compound, space group, case, theory, remark, result
(21-31)-oriented Zr2TaRe3 surface, "R-3m, no. 166", -, r2SCAN, -, work function Φ 3.83 eV
Zn3BeTe4, P63mc, interstitial H, "the study of a defect (r2SCAN+rVV10, against HSE06's band edges)", -, "defect formation energy E_f (EF at midgap, most favorable chemical potentials) 1.62 eV"
CuTiVO6, "P2_1, no. 4", -, r2SCAN, -, maximum magnetic moment on an individual atom 0.91 μ_B; μ0M 0.00 T; ferromagnetic stabilization energy relative to the lowest competing magnetic order -83.9 meV per magnetic atom
Hf16Ta4TlC16Sb8, P-3m1, -, r2SCAN+rVV10, -, Wulff-shape surface energy Σγ_hkl A_hkl/ΣA_hkl 0.45 J m⁻²; percentage area of the main crystallographic form in the equilibrium habit 78 %; flatness of the equilibrium crystal shape 7.66; particle elongation (Gibbs–Wulff construction) 1; sphericity Ψ of the equilibrium particle shape 0.49; formation energy E_f of 5 nm NPs -0.729 eV/atom
(110)-oriented PtAlSi surface, "F-43m, no. 216", -, r2SCAN, -, surface energy per unit area 1.53 J m⁻²
MgIn10Se8S8, "R-3m, no. 166", -, r2SCAN+rVV10, -, volume 24.5 Å^3/atom
Ge2Se3S, "P4_2/nmc, no. 137", -, r2SCAN+rVV10, -, crystallographic density Dx 4.55 g/cm³; ΔE vs. competing phases 36 meV atom⁻¹; atomization energy per atom 3.49 eV/atom
Li2BaGeS4, "I-42m, no. 121", -, "r2SCAN, averaged at 300 K, over all directions", -, ⟨mh*⟩ 1.09 m0
Ca4Sb5, I4/mmm, -, PBEsol, -, formation enthalpy -0.62 eV/atom
ZnCo2S4, "Fd-3m, no. 227", -, HSEsol, -, volume 15.3 Å^3/atom
Cu2GaAlO4, C2/c, -, HSE06, -, computed minimum direct band gap 3.02 eV; crystallographic density Dx 5.71 g/cm³; ΔE vs. competing phases 6 meV atom⁻¹
Ca3Fe12Ti16GeO48, "Cm, no. 8", -, r2SCAN+U, the magnetic order is undecided, net magnetization 0.60 μB/atom
Ba2InO3Cl, P4/nmm, -, r2SCAN+rVV10, -, hydrogenic donor ionization energy ED 28.1 meV; aB* of a hydrogen-like donor 14.9 Å; static dielectric constant for point-charge screening 17.3
(211)-oriented Zr2NbGe2 surface, "Immm, no. 71", -, r2SCAN, -, surface energy per unit area 1.65 J m⁻²
(11-20)-oriented TbNiIn surface, "P-62m, no. 189", non-spin-polarized, r2SCAN, -, surface energy per unit area 1.35 J m⁻²
(110)-oriented Ba10CuB5N12 surface, "P4/mmm, no. 123", -, r2SCAN, -, work function Φ 2.20 eV